Computed values

compound & system & method & remark & E$_{a}$ (from the adsorbed state) [eV] & relative energy of the TS (separated reactants = 0) [eV] & reverse activation energy relative to the adsorbed products [eV] & overall energy barrier including desorption (largest rise from any state to a subsequent one) [eV] \\
\hline
α-cristobalite SiO$_{2}$(101) at a hydroxyl coverage of 4.9 nm⁻² (one OH per silanol Si) & reaction O-H* + SiMe3(NHSiMe3) → O-SiMe2(NHSiMe3)* + CH4 (first ligand exchange), in-plane supercell area of 1.63 nm² & HSE06-D3(BJ)//r2SCAN+rVV10 with a CCSD(T) cluster correction & r2SCAN+rVV10 missed its lab check on barriers & 2.05 & 1.03 & 3.52 & 2.05 \\